Computed values

formula & case & method & remark & bulk energy difference ΔE, parent phase minus monoclinic (P21/c) phase [meV per cation] \\
\hline
a free-standing (010) film of 8 cation layers cut from non-polar orthorhombic (Pbcn) ZrO2 & indexed on a 5.0 × 5.6 × 5.2 Å cell, bare & LDA on r²SCAN+rVV10 geometries & not checked against measurements & 198.1 \\